## tetragonal KLiS (No. 129)
HSE06 results
calculated band gap: 4.3 eV